Relaxed structures from a DFT study of interstitial Pt at the Lomer edge dislocation in Si (Fd-3m)

They can include metastable forms and reference structures, such as a clean host or a free molecule. Learned potentials proposed many of the starting structures, and made any amorphous part.

The defect in the dipole's cell (PtSi560), relaxed in r2SCAN:
561
Lattice="19.118 -19.3038 -1.9265 19.1181 19.3038 1.9234 0 0 15.3992" pbc="T T T"
Si 19.199 -17.249 -0.002
Si 21.215 -15.867 -0.002
Si 17.393 -15.838 -0.002
Si 15.892 -11.68 -0.001
Si 19.626 -11.739 -0.002
Si 23.463 -11.739 -0.001
Si 12.125 -11.555 -0.001
Si 25.44 -10.373 -0.001
Si 10.193 -10.291 -0.001
Si 14.049 -10.292 -0.002
Si 17.78 -10.319 -0.002
Si 21.548 -10.346 -0.002
Si 8.273 -6.472 -0.001
Si 12.112 -6.472 -0.002
Si 15.819 -6.309 -0.002
Si 19.515 -6.194 -0.002
Si 23.364 -6.163 0.003
Si 31.317 -6.038 0.034
Si 10.192 -5.237 -0.001
Si 6.492 -5.022 -0.001
Si 13.893 -5.022 -0.002
Si 17.567 -4.814 -0.002
Si 21.373 -4.802 -0.001
Si 25.246 -4.737 0.02
Si 33.365 -4.74 0.009
Si 9.003 -1.244 -0.001
Si 11.384 -1.244 -0.001
Si 5.412 -0.765 0
Si 14.974 -0.764 -0.002
Si 1.542 -0.708 0
Si 18.845 -0.708 -0.002
Si 22.719 -0.667 -0.005
Si 35.907 -0.664 -0.003
Si 26.647 -0.522 -0.001
Si 31.975 -0.536 0.001
Si 27.264 -6.067 0.083
Si 29.404 -4.542 0.122
Si 18.851 -18.592 1.923
Si 17.58 -14.483 1.923
Si 21.392 -14.498 1.923
Si 19.531 -13.106 1.923
Si 23.392 -13.14 1.924
Si 15.825 -12.992 1.923
Si 10.194 -9.011 1.924
Si 14.049 -9.008 1.923
Si 17.781 -8.984 1.924
Si 21.549 -8.956 1.924
Si 25.446 -8.943 1.928
Si 29.335 -8.942 1.923
Si 8.262 -7.746 1.924
Si 12.125 -7.746 1.924
Si 15.892 -7.621 1.923
Si 19.624 -7.561 1.923
Si 23.467 -7.57 1.924
Si 10.192 -3.992 1.924
Si 6.583 -3.721 1.924
Si 13.802 -3.721 1.923
Si 17.383 -3.458 1.923
Si 21.205 -3.432 1.924
Si 25.139 -3.332 1.932
Si 33.468 -3.334 1.927
Si 8.505 -2.477 1.923
Si 11.881 -2.477 1.924
Si 4.987 -2.098 1.925
Si 15.397 -2.097 1.923
Si 19.191 -2.05 1.924
Si 23.042 -2.012 1.927
Si 35.573 -2.016 1.924
Si 27.029 -1.878 1.922
Si 31.574 -1.88 1.93
Si 7.939 1.895 1.924
Si 12.448 1.895 1.924
Si 3.938 2.022 1.924
Si 16.45 2.022 1.923
Si 20.307 2.056 1.922
Si 24.098 2.107 1.926
Si 34.526 2.106 1.923
Si 27.625 2.484 1.923
Si 31.001 2.478 1.921
Si 10.193 3.11 1.924
Si 6.044 3.343 1.924
Si 14.344 3.341 1.924
Si 18.29 3.438 1.923
Si 22.113 3.466 1.925
Si 25.7 3.725 1.923
Si 32.923 3.723 1.922
Si 29.315 3.996 1.923
Si 8.255 7.483 1.923
Si 12.136 7.477 1.925
Si 16.037 7.572 1.922
Si 19.879 7.565 1.923
Si 23.613 7.624 1.923
Si 27.38 7.748 1.922
Si 10.2 8.915 1.922
Si 14.057 8.937 1.921
Si 17.956 8.957 1.924
Si 21.724 8.985 1.923
Si 25.456 9.011 1.923
Si 23.684 12.994 1.923
Si 16.13 13.135 1.926
Si 19.984 13.109 1.924
Si 18.124 14.499 1.924
Si 21.933 14.488 1.923
Si 27.392 -7.519 1.954
Si 29.293 -3.06 1.963
Si 19.199 -17.249 3.848
Si 21.214 -15.868 3.847
Si 17.393 -15.838 3.847
Si 15.892 -11.68 3.848
Si 19.627 -11.739 3.848
Si 23.464 -11.738 3.849
Si 12.126 -11.554 3.848
Si 10.194 -10.291 3.849
Si 14.049 -10.292 3.848
Si 17.781 -10.319 3.848
Si 21.549 -10.347 3.848
Si 8.273 -6.472 3.849
Si 12.114 -6.471 3.848
Si 15.824 -6.309 3.848
Si 19.527 -6.194 3.848
Si 23.393 -6.166 3.848
Si 31.277 -6.03 3.849
Si 10.193 -5.237 3.849
Si 6.491 -5.022 3.849
Si 13.896 -5.022 3.848
Si 17.575 -4.815 3.848
Si 21.39 -4.805 3.848
Si 25.285 -4.74 3.848
Si 33.341 -4.737 3.848
Si 9.002 -1.244 3.848
Si 11.384 -1.244 3.849
Si 5.412 -0.765 3.849
Si 14.974 -0.764 3.848
Si 1.542 -0.708 3.85
Si 18.844 -0.708 3.849
Si 35.908 -0.663 3.847
Si 7.546 0.545 3.849
Si 12.84 0.545 3.848
Si 3.605 0.668 3.849
Si 16.782 0.669 3.848
Si 20.652 0.715 3.849
Si 24.521 0.772 3.85
Si 34.104 0.774 3.848
Si 28.121 1.247 3.847
Si 30.504 1.247 3.848
Si 10.194 4.572 3.849
Si 6.169 4.74 3.849
Si 14.22 4.738 3.85
Si 18.111 4.809 3.847
Si 21.926 4.821 3.849
Si 25.608 5.026 3.848
Si 33.015 5.025 3.847
Si 29.313 5.242 3.847
Si 8.231 6.035 3.848
Si 16.109 6.168 3.848
Si 19.974 6.198 3.848
Si 23.68 6.312 3.848
Si 27.391 6.474 3.847
Si 31.234 6.475 3.847
Si 17.961 10.346 3.85
Si 21.726 10.321 3.848
Si 25.458 10.294 3.848
Si 19.883 11.742 3.849
Si 23.615 11.682 3.848
Si 22.119 15.844 3.848
Si 18.294 15.87 3.849
Si 20.311 17.252 3.848
Si 25.443 -10.376 3.851
Si 27.352 -6.034 3.851
Si 29.311 -4.563 3.853
Si 22.713 -0.661 3.851
Si 26.654 -0.535 3.852
Si 31.972 -0.534 3.851
Si 12.158 6.032 3.85
Si 14.071 10.359 3.856
Si 16.045 11.732 3.851
Si 12.153 11.808 3.864
Si 18.851 -18.592 5.772
Si 17.58 -14.483 5.772
Si 21.392 -14.499 5.772
Si 19.531 -13.106 5.772
Si 23.392 -13.141 5.772
Si 15.825 -12.992 5.773
Si 10.194 -9.011 5.774
Si 14.049 -9.008 5.773
Si 17.781 -8.983 5.773
Si 21.548 -8.955 5.772
Si 25.445 -8.936 5.772
Si 29.313 -8.925 5.772
Si 8.262 -7.746 5.774
Si 12.125 -7.746 5.773
Si 15.892 -7.622 5.773
Si 19.625 -7.562 5.772
Si 23.466 -7.57 5.772
Si 27.371 -7.483 5.772
Si 10.193 -3.992 5.774
Si 6.583 -3.721 5.774
Si 13.804 -3.721 5.773
Si 17.386 -3.459 5.772
Si 21.212 -3.435 5.772
Si 25.161 -3.341 5.772
Si 33.467 -3.339 5.772
Si 29.317 -3.103 5.773
Si 8.505 -2.477 5.773
Si 11.882 -2.478 5.774
Si 4.987 -2.098 5.774
Si 15.399 -2.097 5.773
Si 19.195 -2.052 5.773
Si 23.052 -2.018 5.772
Si 35.572 -2.018 5.771
Si 27.054 -1.891 5.772
Si 31.574 -1.888 5.772
Si 7.939 1.895 5.773
Si 12.448 1.895 5.773
Si 3.938 2.021 5.774
Si 16.449 2.021 5.773
Si 20.304 2.059 5.772
Si 24.1 2.105 5.773
Si 34.526 2.107 5.771
Si 27.624 2.481 5.772
Si 31.001 2.481 5.772
Si 10.193 3.11 5.773
Si 6.044 3.342 5.773
Si 14.344 3.34 5.774
Si 18.289 3.439 5.772
Si 22.113 3.465 5.773
Si 25.701 3.724 5.772
Si 32.923 3.724 5.772
Si 29.312 3.996 5.772
Si 8.257 7.482 5.774
Si 12.135 7.478 5.776
Si 16.042 7.565 5.777
Si 19.88 7.564 5.774
Si 23.614 7.624 5.773
Si 27.381 7.748 5.772
Si 10.199 8.921 5.778
Si 14.064 8.927 5.779
Si 17.957 8.956 5.775
Si 21.725 8.985 5.773
Si 25.457 9.011 5.773
Si 23.681 12.994 5.772
Si 16.114 13.137 5.774
Si 19.978 13.11 5.773
Si 18.114 14.499 5.773
Si 21.929 14.488 5.773
Si 19.198 -17.25 7.698
Si 21.214 -15.869 7.697
Si 17.393 -15.838 7.696
Si 15.892 -11.68 7.698
Si 19.626 -11.74 7.697
Si 23.464 -11.738 7.695
Si 12.126 -11.555 7.698
Si 25.443 -10.376 7.693
Si 10.194 -10.291 7.698
Si 14.049 -10.292 7.698
Si 17.781 -10.319 7.698
Si 21.549 -10.347 7.696
Si 8.273 -6.472 7.699
Si 12.114 -6.471 7.698
Si 15.824 -6.309 7.698
Si 19.527 -6.194 7.697
Si 23.393 -6.166 7.696
Si 27.352 -6.034 7.694
Si 31.277 -6.03 7.696
Si 10.193 -5.237 7.698
Si 6.491 -5.022 7.699
Si 13.896 -5.022 7.698
Si 17.575 -4.814 7.697
Si 21.391 -4.805 7.697
Si 25.285 -4.74 7.696
Si 33.341 -4.737 7.696
Si 29.311 -4.563 7.693
Si 9.002 -1.244 7.698
Si 11.384 -1.244 7.699
Si 5.412 -0.765 7.699
Si 14.974 -0.764 7.697
Si 1.542 -0.709 7.699
Si 18.844 -0.708 7.697
Si 22.713 -0.661 7.694
Si 35.907 -0.663 7.695
Si 26.654 -0.535 7.693
Si 31.973 -0.534 7.692
Si 7.545 0.545 7.698
Si 12.84 0.545 7.698
Si 3.605 0.668 7.699
Si 16.782 0.669 7.697
Si 20.651 0.715 7.696
Si 24.521 0.772 7.696
Si 34.104 0.774 7.694
Si 28.121 1.247 7.696
Si 30.504 1.247 7.696
Si 10.194 4.57 7.698
Si 6.169 4.739 7.698
Si 14.221 4.736 7.699
Si 18.114 4.805 7.699
Si 21.927 4.82 7.697
Si 25.609 5.025 7.697
Si 33.015 5.025 7.697
Si 29.313 5.241 7.696
Si 8.232 6.033 7.698
Si 12.159 6.029 7.699
Si 16.114 6.162 7.699
Si 19.976 6.197 7.698
Si 23.681 6.312 7.697
Si 27.392 6.474 7.697
Si 31.234 6.475 7.696
Si 17.957 10.348 7.699
Si 21.724 10.321 7.698
Si 25.457 10.295 7.697
Si 14.059 10.37 7.699
Si 16.039 11.735 7.699
Si 19.88 11.742 7.698
Si 23.614 11.682 7.697
Si 12.131 11.825 7.699
Si 22.119 15.844 7.698
Si 18.294 15.869 7.698
Si 20.31 17.252 7.698
Si 18.851 -18.593 9.623
Si 17.579 -14.484 9.622
Si 21.392 -14.499 9.621
Si 19.53 -13.107 9.622
Si 23.392 -13.14 9.62
Si 15.825 -12.993 9.623
Si 10.194 -9.011 9.623
Si 14.049 -9.009 9.623
Si 17.781 -8.984 9.622
Si 21.549 -8.956 9.62
Si 25.446 -8.944 9.616
Si 29.335 -8.942 9.621
Si 8.262 -7.746 9.623
Si 12.125 -7.746 9.623
Si 15.892 -7.622 9.623
Si 19.624 -7.561 9.622
Si 23.467 -7.57 9.619
Si 27.392 -7.52 9.59
Si 10.193 -3.992 9.623
Si 6.583 -3.721 9.623
Si 13.802 -3.721 9.623
Si 17.383 -3.458 9.622
Si 21.205 -3.432 9.62
Si 25.139 -3.331 9.611
Si 33.468 -3.335 9.617
Si 29.294 -3.059 9.583
Si 8.505 -2.477 9.623
Si 11.881 -2.477 9.623
Si 4.987 -2.098 9.624
Si 15.397 -2.096 9.622
Si 19.191 -2.051 9.622
Si 23.042 -2.011 9.617
Si 35.573 -2.016 9.619
Si 27.03 -1.878 9.622
Si 31.575 -1.879 9.614
Si 7.939 1.895 9.623
Si 12.448 1.895 9.623
Si 3.938 2.021 9.624
Si 16.45 2.021 9.623
Si 20.308 2.055 9.624
Si 24.098 2.106 9.62
Si 34.526 2.106 9.619
Si 27.625 2.483 9.62
Si 31.001 2.478 9.623
Si 10.193 3.109 9.624
Si 6.044 3.342 9.623
Si 14.345 3.34 9.623
Si 18.291 3.437 9.624
Si 22.114 3.466 9.622
Si 25.701 3.724 9.622
Si 32.923 3.723 9.621
Si 29.315 3.996 9.621
Si 8.257 7.482 9.622
Si 12.135 7.478 9.621
Si 16.042 7.565 9.621
Si 19.881 7.564 9.622
Si 23.614 7.624 9.622
Si 27.381 7.748 9.622
Si 10.199 8.921 9.619
Si 14.064 8.927 9.618
Si 17.958 8.956 9.622
Si 21.725 8.985 9.622
Si 25.457 9.011 9.622
Si 23.681 12.994 9.622
Si 16.114 13.137 9.623
Si 19.978 13.11 9.623
Si 18.114 14.499 9.623
Si 21.929 14.488 9.623
Si 29.4 -4.547 11.421
Si 19.199 -17.249 11.547
Si 21.215 -15.867 11.547
Si 17.392 -15.839 11.547
Si 15.891 -11.68 11.547
Si 19.626 -11.74 11.547
Si 23.463 -11.739 11.544
Si 12.125 -11.555 11.548
Si 25.44 -10.374 11.544
Si 10.193 -10.291 11.548
Si 14.048 -10.292 11.547
Si 17.78 -10.319 11.547
Si 21.548 -10.346 11.546
Si 8.273 -6.472 11.549
Si 12.112 -6.472 11.548
Si 15.819 -6.309 11.548
Si 19.515 -6.194 11.546
Si 23.365 -6.163 11.54
Si 27.267 -6.064 11.459
Si 31.316 -6.039 11.51
Si 10.192 -5.237 11.548
Si 6.492 -5.022 11.548
Si 13.893 -5.022 11.548
Si 17.568 -4.814 11.547
Si 21.373 -4.802 11.546
Si 25.247 -4.737 11.524
Si 33.364 -4.74 11.536
Si 9.003 -1.244 11.548
Si 11.384 -1.244 11.548
Si 5.412 -0.765 11.549
Si 14.974 -0.764 11.548
Si 1.542 -0.708 11.549
Si 18.846 -0.708 11.548
Si 22.719 -0.667 11.55
Si 35.907 -0.665 11.546
Si 26.648 -0.522 11.546
Si 31.976 -0.536 11.542
Si 7.546 0.545 11.548
Si 12.84 0.545 11.548
Si 3.605 0.668 11.549
Si 16.783 0.669 11.548
Si 20.656 0.711 11.549
Si 24.518 0.777 11.545
Si 34.105 0.775 11.543
Si 30.505 1.244 11.548
Si 28.122 1.251 11.545
Si 10.194 4.572 11.548
Si 6.169 4.74 11.548
Si 14.22 4.738 11.547
Si 18.111 4.808 11.548
Si 21.926 4.82 11.547
Si 25.608 5.025 11.547
Si 33.015 5.024 11.546
Si 29.313 5.241 11.546
Si 8.231 6.035 11.548
Si 12.158 6.031 11.547
Si 16.11 6.168 11.549
Si 19.975 6.198 11.548
Si 23.68 6.312 11.547
Si 27.391 6.474 11.547
Si 31.233 6.474 11.546
Si 17.961 10.346 11.547
Si 21.726 10.32 11.547
Si 25.458 10.294 11.547
Si 14.071 10.358 11.541
Si 16.045 11.732 11.546
Si 19.883 11.742 11.547
Si 23.615 11.682 11.547
Si 12.153 11.807 11.533
Si 22.119 15.844 11.547
Si 18.294 15.87 11.547
Si 20.311 17.252 11.547
Si 18.851 -18.592 13.472
Si 17.58 -14.484 13.472
Si 21.393 -14.497 13.472
Si 19.531 -13.106 13.472
Si 23.393 -13.138 13.471
Si 15.825 -12.992 13.473
Si 10.193 -9.011 13.473
Si 14.046 -9.009 13.472
Si 17.776 -8.984 13.472
Si 21.539 -8.955 13.471
Si 25.404 -8.942 13.471
Si 29.31 -8.94 13.472
Si 8.261 -7.747 13.473
Si 12.123 -7.746 13.473
Si 15.888 -7.622 13.473
Si 19.616 -7.561 13.472
Si 23.444 -7.557 13.471
Si 27.342 -7.549 13.471
Pt 28.374 -5.21 13.475
Si 10.194 -3.992 13.473
Si 6.584 -3.722 13.473
Si 13.803 -3.721 13.473
Si 17.386 -3.458 13.472
Si 21.214 -3.432 13.472
Si 25.186 -3.351 13.472
Si 33.484 -3.355 13.472
Si 29.358 -2.97 13.474
Si 8.505 -2.477 13.473
Si 11.882 -2.477 13.473
Si 4.989 -2.098 13.474
Si 15.399 -2.096 13.472
Si 19.196 -2.051 13.473
Si 23.066 -2.026 13.472
Si 35.578 -2.019 13.471
Si 27.059 -1.854 13.472
Si 31.614 -1.886 13.471
Si 7.939 1.895 13.473
Si 12.448 1.895 13.473
Si 3.938 2.022 13.473
Si 16.45 2.022 13.473
Si 20.307 2.056 13.472
Si 24.099 2.106 13.472
Si 34.525 2.105 13.471
Si 27.624 2.483 13.471
Si 31.001 2.48 13.472
Si 10.193 3.11 13.473
Si 6.044 3.342 13.473
Si 14.344 3.341 13.473
Si 18.29 3.438 13.473
Si 22.113 3.465 13.473
Si 25.701 3.725 13.472
Si 32.923 3.724 13.471
Si 29.313 3.996 13.472
Si 8.255 7.483 13.474
Si 12.136 7.477 13.472
Si 16.037 7.571 13.475
Si 19.879 7.564 13.473
Si 23.613 7.624 13.472
Si 27.38 7.748 13.472
Si 10.2 8.916 13.475
Si 14.057 8.937 13.476
Si 17.956 8.957 13.473
Si 21.724 8.985 13.472
Si 25.457 9.011 13.472
Si 23.684 12.994 13.472
Si 16.129 13.134 13.471
Si 19.984 13.109 13.472
Si 18.123 14.499 13.472
Si 21.933 14.488 13.472
Si 7.546 0.545 15.398
Si 12.84 0.545 15.398
Si 3.605 0.669 15.399
Si 16.782 0.669 15.398
Si 20.656 0.711 15.396
Si 24.518 0.777 15.4
Si 34.104 0.775 15.398
Si 30.505 1.244 15.395
Si 28.122 1.251 15.398
Si 10.194 4.571 15.398
Si 6.169 4.74 15.398
Si 14.22 4.738 15.398
Si 18.112 4.808 15.398
Si 21.926 4.82 15.398
Si 25.608 5.025 15.397
Si 33.016 5.025 15.396
Si 29.313 5.241 15.397
Si 8.231 6.034 15.398
Si 12.159 6.032 15.398
Si 16.11 6.168 15.398
Si 19.975 6.198 15.398
Si 23.68 6.312 15.397
Si 27.392 6.474 15.397
Si 31.233 6.474 15.396
Si 17.955 10.348 15.398
Si 21.724 10.321 15.397
Si 25.456 10.294 15.397
Si 14.046 10.381 15.398
Si 16.037 11.736 15.398
Si 19.88 11.742 15.398
Si 23.613 11.682 15.397
Si 12.115 11.846 15.398
Si 22.121 15.844 15.398
Si 18.299 15.869 15.398
Si 20.313 17.252 15.397
